Computed values

Crystal	Space group	Theory	Remark	Magnetic moment [μB/atom]
FeB-type ZrGe	-	r²SCAN	-	0.00
Zr$_{7}$Al$_{2}$ZnN$_{11}$	P31m	r²SCAN	-	0.00
HfCuTlTe$_{3}$	P2$_{1}$/m	r²SCAN+rVV10	-	0.00
BiPrO$_{3}$	R3c	r²SCAN	4f moments left out	0.00